{"formula": "adsorbed SF6 on amorphous SiO2 at an OH coverage of 4.1 groups per nm²", "case": "molecular adsorption, coverage 0.69 nm⁻²", "xc": "ωB97M-V//r2SCAN+rVV10", "remark": "the same calculation in r2SCAN+rVV10 missed its lab check; one small patch, and a learned potential made the glass; the surface is metastable, as it has a lower form", "adsorbate binding energy E_b (more negative = stronger binding) [eV]": -0.41}